Calculated properties

Formula	Symmetry	Case	Functional	Remark	Result
VTl2NaO4	P2_1/m	-	r2SCAN+rVV10	-	density 6.74 g/cc; energy relative to competing phases -5 meV per atom; crystal binding energy relative to isolated atoms 4.69 eV atom⁻¹
La4Pt5Bi	Pmmm	no spin	PBE	-	E_form -1.04 eV atom⁻¹
Er2Ba3O6	C2/m	-	HSE06	4f levels left out	theoretical direct band gap 4.32 eV
YSc5Ni2	Amm2	-	PBE	-	E_form -0.24 eV atom⁻¹